the P21/c phase of Hf0.5Zr0.5O2 (+3% biaxial strain relative to the polar phase's (111) plane, lowest-energy orientation for this phase, one Hf16Zr16O64 SQS cell) was studied in r2SCAN+rVV10, where its mean Bader charge of Hf equals 2.72 e, its mean Bader charge of Zr equals 2.68 e and its mean Bader charge of O equals -1.35 e.

the P21/c phase of HfO2 (in-plane lattice fixed to the polar phase's (001) plane at +1% biaxial strain, most stable orientation of this phase) was studied in r2SCAN+rVV10, where its mean Bader charge of Hf equals 2.72 e and its mean Bader charge of O equals -1.36 e.